Task: estimate the r2SCAN on r2SCAN+rVV10 geometries result for the reaction Si-H + H2 → Si-H + H2 of one molecule with one Si-H bond in hydrogenated amorphous silicon nitride (a-SiN:H, 20 at.% H, Si44N62H26 supercell) (at one 1.47 Å bond picked for a low product, with the attacked Si bonded to 1 H and 3 N, and the leaving H to 1 Si) (remark: barely checked against measurements; the glass is a bond-switching model; other bonds change too; probably about 0.2 eV too low, to judge by coupled cluster on molecules).
Answer: transition-state energy relative to the gas-phase molecule and pristine glass 2.52 eV and barrier height from the molecule's lowest-energy configuration adjacent to the bond 2.58 eV

Q: What does ωB97M-V//r2SCAN+rVV10 give for the etch step (*F)(*O)TiF3 → the surface without it + TiF4(g) (TiF4 leaving; once the site has reacted with 4 HF) on anatase TiO2(101) without adsorbates (1.16 nm² cell) (remark: not checked against measurements)?
A: The reaction energy including product desorption is 1.50 eV.

Q: What does r2SCAN + Boltzmann transport with a constant mean free path give for the Hf-Be compound HfBe5 (P6/mmm, No. 191) (r2SCAN structure) (remark: this method missed its lab check)?
A: The ordinary Hall effect (OHE) coefficient in a weak a-axis magnetic field at 295 K (negative for electrons) is 4.97 ×10⁻¹⁰ m³/C, the ordinary Hall resistivity per unit field ρ_H/B at 295 K for weak B along c (negative for electron-like conduction) is 6.35 ×10⁻¹⁰ m³/C and the ordinary Hall effect (OHE) coefficient averaged over orientations at 295 K (weak field, negative for electrons) is 5.43 ×10⁻¹⁰ m³/C.

Q: What does DFT (LDA) give for Pca2₁ HfO2 with 3.12% Si on the cation sites (stress-free, one quasi-random Hf31SiO64 cell, uniform polarization reversal with the polar and spacer layers swapping roles) (remark: not checked against measurements)?
A: The E_reversed − E_initial (dopants fixed in place) is 0.1 meV per formula unit and the spontaneous polarization P_s (half the switched charge along c) is 52.3 μC/cm2.

Q: What does rev-vdW-DF2//r2SCAN+rVV10 give for aniline adsorbed on bare NiAl(110) (0.92 nm² cell) (remark: not checked against measurements)?
A: The adsorption energy for molecular (undissociated) adsorption, negative if favourable is -0.98 eV.

Task: estimate the r2SCAN+rVV10 result for the initially clean β-Si3N4(10-10) surface after adsorption of 1.5 HCl molecules per nm² (1.32 nm² cell) (remark: a rebuilt layer, which a real surface needn't reach; from a provisional projection).
Answer: initial mean ICOHP of intact Si–N backbonds, surface Si later bonded to 1 added Cl -9.75 eV and ⟨ICOHP⟩ of intact Si–N backbonds, after modification, surface Si with 1 added Cl -8.09 eV

Q: What does LC-ωPBE-D3(BJ)/SMD//B3LYP-D4 with no outer waters give for the aqueous equilibrium [Ga(H2O)6]³⁺ + C2H7NO ⇌ [Ga(C2H7NO)(H2O)4]³⁺ + 2 H2O (ligand, in any protonation state: ethanolamine) (remark: the same calculation in ωB97M-V/SMD missed its lab check; the method's mean absolute error on like measurements is 8.8 log units)?
A: The log10 of the association constant at 25 °C is 11.4.

Task: estimate the DFT-HSE06 result for Al2O3/Al0.25Ga0.75N(0001) interface with a nearby oxygen vacancy (3.2 Å into the amorphous Al2O3 from interface 2, the N face, (000-1), of Al0.25Ga0.75N against Al2O3, at a site bonded to 3 Al) (remark: one site in one model; includes a wider rearrangement of the stack; not converged with the cell's size; a lower structure may be missing; this method missed its lab check; includes rebonding).
Answer: defect transition level above the valence band of Al0.25Ga0.75N for charge +1 → +2, without lattice relaxation after the transition 1.21 eV, reorganisation energy released in charge state +2 after vertical charge transition from +1 1.61 eV and ΔQ (+2/+1) 13.2 amu^½ Å